Computed values

formula & space group & method & result \\
\hline
BaSc(AsO4)2 & C2/m & DFT-r2SCAN & states at the Fermi level per eV per atom of its element (Ba 5d) 0.018; states at the Fermi level per eV per atom of its element (Sc 3d) 0.039; states at the Fermi level per eV per atom of its element (As 4s) 0.00; states at the Fermi level per eV per atom of its element (As 4p) 0.007; states at the Fermi level per eV per atom of its element (O 2p) 0.52 \\
SrZrBi & P4/nmm & r²SCAN+rVV10 & field gradient Vzz (Sr) -2.34 ×10²¹ V/m²; field gradient's asymmetry (Sr) 0.00; quadrupole coupling size (Sr) 17.2 MHz; highest NQR line (Sr) 2.87 MHz; field gradient Vzz (Zr) 3.80 ×10²¹ V/m²; field gradient's asymmetry (Zr) 0.04 \\